{"formula": "F on N's site with added H near the interface of Al2O3 on GaN(0001)", "case": "depth 0.4 Å in the GaN, Ga-polar (0001) face against Al2O3, interface 1", "xc": "HSE06", "remark": "one site in one model; this method missed its lab check", "transition level above valence band of GaN (+3/+1) [eV]": 1.63}